First-principles data

SrZnOTe in P63mc, (11-20) surface, 8.3 Å film | SevenNet-0 (machine-learned potential) | surface energy: 0.35 J/m²
Ga1 Nb5 Sn2 in C2/c, (100) facet, 10.6 Å thin film | HSE06 | density of states within about 0.2 eV of the Fermi level: 0.665 states/eV per atom